Calculated properties

With r2SCAN+rVV10, we obtain for H₂ adsorbate on bixbyite In₂O₃(111) bearing 3.4 bridging F per nm² from fluorination (coverage 0.56 per nm², intact) a shortest nonbonded distance from adsorbate H to surface In of 2.62 Å and a largest change in H-H bond length on adsorption of 0.010 Å.